1. InBiSe3 (space group P21/m): PBE+D3 hole conductivity effective mass (directional harmonic mean) 0.362 mₑ
2. InGaBAlP4 (space group Pm): LDA hole conductivity effective mass (directional harmonic mean) 0.243 mₑ
3. MgGeP2 (space group I-42d): vdW-DF-cx hole conductivity effective mass (directional harmonic mean) 0.265 mₑ
4. ZrHfS4 (space group C2/m): GLLB-SC hole conductivity effective mass (directional harmonic mean) 0.872 mₑ
5. MoWTe4 (space group C2/m), 2D slab, 3 layers: PBE (remark: doubtful) hole conductivity effective mass (directional harmonic mean) 1.327 mₑ
6. Al3In3Se4Te2, 2D slab: PBEsol hole conductivity effective mass (directional harmonic mean) 0.259 mₑ
7. ZrSiN2O (space group Cc): LDA (remark: doubtful) hole conductivity effective mass (directional harmonic mean) 1.892 mₑ
8. Zr2HfPbSi2O12 (space group C2): PBE (remark: doubtful) hole conductivity effective mass (directional harmonic mean) 3.755 mₑ